Task: estimate the DFT-r2SCAN result for GeO2 (I4/m, No. 87) (face: (1 0 0)).
Answer: surface energy of the most stable (100) termination 0.80 J m⁻²